ordered Hf0.5Zr0.5S2 [C2/m], nanosheet, 1 layer thick by r2SCAN+D3(BJ) -> ionization potential (IP) 6.74 eV